Computed values

crystal  theory  remark  result
film of cubic BeSe(110) on trigonal GeO2(10-10)  r²SCAN+rVV10  -  work per unit area to separate the interface into two free surfaces 1.14 J m-2; minimum atom–atom distance between film and substrate 1.50 Å; potential step due to the interface dipole -0.11 eV
Ir(111) on LiTaO3(11−20) (lithium niobate structure)  r²SCAN+rVV10  this method failed a lab check: a work of adhesion's change between two substrates  reversible work per unit area to separate the interface into two free surfaces 1.32 J m-2; Wad (capped at 2γ_metal) 1.32 J m-2; Young–Dupré contact angle 124 deg
film of cubic ZnSe(110) on hexagonal SrTa4O11(11-20)  r²SCAN+rVV10  -  work per unit area to separate the interface into two free surfaces 0.50 J m-2; potential step due to the interface dipole 0.57 eV
film of cubic Si(111) on orthorhombic YF3(101)  r²SCAN+rVV10  -  work per unit area to separate the interface into two free surfaces 0.69 J m-2; potential step due to the interface dipole 1.45 eV
film of cubic Si(111) on CaFe2O4-type SrY2O4(001)  r²SCAN+rVV10  -  work per unit area to separate the interface into two free surfaces 1.64 J m-2; potential step due to the interface dipole 1.51 eV
I41md NbAs(001) on R-3c Ni3C(10-14)  r²SCAN+rVV10  the work of separation and contact potential missed their lab checks  work per unit area to separate the interface into two free surfaces 2.90 J m-2; contact potential difference Φ(film) − Φ(substrate) -0.35 eV
film of hexagonal NaO(10-10) on cuprite Cu2O(110)  r²SCAN+rVV10  -  work per unit area to separate the interface into two free surfaces 1.69 J m-2; potential step due to the interface dipole -2.37 eV
R-3 MgPSe3(0001) on P3121 GeO2(10-10)  r²SCAN+rVV10  -  work per unit area to separate the interface into two free surfaces 0.19 J m-2; minimum atom–atom distance between film and substrate 3.14 Å; potential step due to the interface dipole 0.00 eV
Ag(001) on NaTaO3(010) (orthorhombic perovskite structure)  r²SCAN+rVV10  this method failed a lab check: a work of adhesion's change between two substrates  reversible work per unit area to separate the interface into two free surfaces 0.56 J m-2; Wad (capped at 2γ_metal) 0.56 J m-2; Young–Dupré contact angle 124 deg
film of L12 ScRh3(111) on trigonal SiO2(10-10)  r²SCAN+rVV10  this method failed a lab check: work of separation  work per unit area to separate the interface into two free surfaces 2.39 J m-2
Pm-3m PrB6(111) on P-62m TaN(10-10)  r²SCAN+rVV10  -  work per unit area to separate the interface into two free surfaces 3.22 J m-2; minimum atom–atom distance between film and substrate 2.24 Å; contact potential difference Φ(film) − Φ(substrate) -0.63 eV
film of face-centered cubic Pb(111) on pyrite-type PdSb2(111)  r²SCAN+rVV10  -  work per unit area to separate the interface into two free surfaces 1.09 J m-2; contact potential difference Φ(film) − Φ(substrate) -0.82 eV
film of hexagonal Zr5Al3C(0001) on hexagonal CaAgAs(10-10)  r²SCAN+rVV10  this method failed a lab check: work of separation  work per unit area to separate the interface into two free surfaces 2.18 J m-2
I-42m Cu2CdSnTe4(101) on P3121 GeO2(10-10)  r²SCAN+rVV10  -  work per unit area to separate the interface into two free surfaces 0.48 J m-2; minimum atom–atom distance between film and substrate 2.00 Å; potential step due to the interface dipole 0.20 eV
film of TaN(10-10) (P-62m) on D0a Cu3Al(100)  r²SCAN+rVV10  -  work per unit area to separate the interface into two free surfaces 3.17 J m-2; minimum atom–atom distance between film and substrate 2.00 Å; contact potential difference Φ(film) − Φ(substrate) -0.50 eV
film of tetragonal NbRu(101) on tetragonal NbAs(001)  r²SCAN+rVV10  the work of separation and contact potential missed their lab checks  work per unit area to separate the interface into two free surfaces 2.84 J m-2; contact potential difference Φ(film) − Φ(substrate) 0.04 eV
film of hexagonal InGaO3(0001) on trigonal GeO2(10-10)  r²SCAN+rVV10  -  work per unit area to separate the interface into two free surfaces 1.57 J m-2; potential step due to the interface dipole -1.14 eV
film of rhombohedral LaSb5O12(10-14) on tetragonal InGaAs2(100) [zincblende (110)]  r²SCAN+rVV10  -  work per unit area to separate the interface into two free surfaces 0.62 J m-2; potential step due to the interface dipole 0.70 eV
film of rhombohedral GeTe(11-20) on rhombohedral InF3(10-14)  r²SCAN+rVV10  -  work per unit area to separate the interface into two free surfaces 0.65 J m-2; potential step due to the interface dipole -0.70 eV
I-42d MgGeP2(001) on Fdd2 Sr3As4(110)  r²SCAN+rVV10  -  work per unit area to separate the interface into two free surfaces 1.14 J m-2; potential step due to the interface dipole 1.17 eV
film of rhombohedral Ni3Se2(10-11) on tetragonal NbAs(001)  r²SCAN+rVV10  the work of separation and contact potential missed their lab checks  work per unit area to separate the interface into two free surfaces 1.05 J m-2; contact potential difference Φ(film) − Φ(substrate) 0.19 eV
film of cubic FeS2(100) on tetragonal AlInP2(001) [zincblende (100)]  r²SCAN+rVV10  -  work per unit area to separate the interface into two free surfaces 1.55 J m-2; potential step due to the interface dipole -0.01 eV
Al(111) coating on YAlO3(010) (orthorhombic perovskite type)  r²SCAN+rVV10  this method failed a lab check: a work of adhesion's change between two substrates  reversible work per unit area to separate the interface into two free surfaces 0.61 J m-2; Wad (capped at 2γ_metal) 0.61 J m-2; Young–Dupré contact angle 117 deg
Pd(111) coating on LiAlO2(100) (γ-LiAlO2 type)  r²SCAN+rVV10  this method failed a lab check: a work of adhesion's change between two substrates  reversible work per unit area to separate the interface into two free surfaces 0.93 J m-2; Wad (capped at 2γ_metal) 0.93 J m-2; Young–Dupré contact angle 120 deg
film of SiO2(001) (P4_12_12) on cubic SrSe(100)  r²SCAN+rVV10  -  work per unit area to separate the interface into two free surfaces 0.35 J m-2
Ir(111) on TiO2(110) (rutile structure)  r²SCAN+rVV10  this method failed a lab check: a work of adhesion's change between two substrates  reversible work per unit area to separate the interface into two free surfaces 0.79 J m-2; Wad (capped at 2γ_metal) 0.79 J m-2; Young–Dupré contact angle 137 deg
Cmc21 Rb2S3(010) on I-4 Cu2ZnSnS4(001)  r²SCAN+rVV10  -  work per unit area to separate the interface into two free surfaces 0.88 J m-2; minimum atom–atom distance between film and substrate 2.24 Å; potential step due to the interface dipole -2.66 eV
film of hexagonal PrBr3(10-10) on cubic InSb(111)A  r²SCAN+rVV10  -  work per unit area to separate the interface into two free surfaces 0.22 J m-2; minimum atom–atom distance between film and substrate 3.03 Å; potential step due to the interface dipole -0.30 eV
film of orthorhombic CuTe(001) on hexagonal CuS(0001)  r²SCAN+rVV10  -  work per unit area to separate the interface into two free surfaces 0.39 J m-2; minimum atom–atom distance between film and substrate 3.19 Å; contact potential difference Φ(film) − Φ(substrate) -1.15 eV
La(001) on LaScO3(010) (orthorhombic perovskite structure)  r²SCAN+rVV10  this method failed a lab check: a work of adhesion's change between two substrates  reversible work per unit area to separate the interface into two free surfaces 1.50 J m-2; Wad (capped at 2γ_metal) 1.50 J m-2; Young–Dupré contact angle 37 deg
film of cubic Fe(110) on orthorhombic Si2N2O(100)  r²SCAN+rVV10  this method failed a lab check: work of separation  work per unit area to separate the interface into two free surfaces 2.85 J m-2
film of hexagonal Zr5Al3C(0001) on α-Li2O(111)  r²SCAN+rVV10  this method failed a lab check: work of separation  work per unit area to separate the interface into two free surfaces 0.79 J m-2